| formula | symmetry | system | functional | remark | result | lab value |
|---|---|---|---|---|---|---|
| trigonal ScPd₂In₂ | P3̄m1, no. 164 | neutral Sc vacancy, Sc-rich | r²SCAN | - | energy of formation 2.84 eV | - |
| tetragonal Ag₂InGaSe₄ | I4̄, no. 82 | (121) surface plane | r²SCAN | - | surface energy σ 0.45 J/m2 | - |
| LaIrSi3 | I4mm | (110) surface | r²SCAN | - | E_vac − E_F 4.01 eV | - |
| monoclinic Mn₂Ga₂Sn | C2/m, no. 12 | - | r²SCAN | - | cell volume per atom 17.9 Å3/atom | - |
| VBe4 | I4/mmm | (001) surface | r²SCAN | - | surface energy σ 2.05 J/m2 | - |
| K3BiAs6Se12 | P-3 | - | r2SCAN+rVV10 | - | cell volume per atom 28.5 Å3/atom | - |
| orthorhombic Pd₂B | Pnnm, no. 58 | (110) surface plane, sites: 1 | RPA, on RPBE's structures | - | RPA adsorption energy of H -0.26 eV | - |
| Cu7V6O19 | P-1 | - | r2SCAN+U | - | net magnetization 0.00 μ_B/atom | - |
| cubic Mg₄TeSe₃ | P4̄3m, no. 215 | (110) surface plane | r2SCAN+rVV10 | - | surface energy σ 0.56 J/m2 | - |
| hexagonal HoMgIn | P6̄2m, no. 189 | (213̄1) surface plane | r²SCAN | - | surface energy σ 1.18 J/m2 | - |
| monoclinic SrLaZnRuO₆ | Pc, no. 7 | (111) surface plane | r²SCAN | may be polar | surface energy σ 1.29 J/m2 | - |
| Sr24CoIr7O48 | P-1 | - | r²SCAN | - | formation energy per atom -2.29 eV/atom | - |
| Ra3Ti2O7 | Fmm2 | (010) surface | r²SCAN | - | ionization potential 3.13 eV | - |
| triclinic Y₁₇Bi₆GaO₃₆ | P1, no. 1 | (111̄) surface plane | r²SCAN | - | surface energy σ 1.01 J/m2 | - |
| orthorhombic Y₃ThSb₄ | Cmmm, no. 65 | - | r2SCAN+rVV10 | - | formation energy per atom -1.34 eV/atom | - |
| HfZrSb | Pnma | (102) surface | r²SCAN | - | surface energy σ 1.60 J/m2 | - |
| tetragonal Fe₂CoAl₄ | I4/mmm, no. 139 | (110) surface plane | r²SCAN | on the CoAl2 side of (110), nearest to Al and Co | r2SCAN NH₃* dissociation barrier 0.52 eV; E_ads(dissociated NH₃, adjacent fragments, r2SCAN) -1.17 eV; E_TS for NH₃ dissociation in r2SCAN -0.115 eV | - |
| hexagonal ZrReSi | P6̄2m, no. 189 | (112̄1) surface plane | the study of adsorption in HSE06 (starting from r2SCAN's structures) | on one of two sides that nearly tie | adsorption energy E_ads of H at the HSE06 level -1.488 eV | - |
| rhombohedral Tl₂PbMo₂O₈ | R3̄m, no. 166 | - | r2SCAN+rVV10 | - | cell volume per atom 17.1 Å3/atom | - |
| Mn3Ir | P63/mmc | - | r²SCAN | - | volumetric mass density 10.49 g/cm³; energy relative to the most stable decomposition products 28 meV atom⁻¹; E_coh per atom 4.54 eV/atom; electronic density of states at the Fermi level N(E_F) 0.51 per eV per atom | Mn3Ir (L12 (AuCu3 type), Pm-3m): density 11070 kg/m³ |
| RuB | P-6m2 | (30-31) surface | r²SCAN | - | surface energy σ 3.11 J/m2 | - |
| spinel MgRh₂O₄ | Fd3̄m, no. 227 | - | r²SCAN | - | volumetric mass density 6.26 g/cm³; energy relative to the most stable decomposition products -8 meV atom⁻¹; E_coh per atom 4.92 eV/atom | - |
| tetragonal Zr₂Zn₂In | P4/mbm, no. 127 | - | r²SCAN | - | bulk elastic modulus 110 GPa | - |
| orthorhombic Sr₂Ta₂O₇ | Cmcm, no. 63 | - | evGW0 | - | calculated energy gap 5.37 eV | band gap 4.55 eV (powder) |